r²SCAN gives Bi2Sb2SeSTe4 (#8) a calculated bandgap energy of 0.68 eV.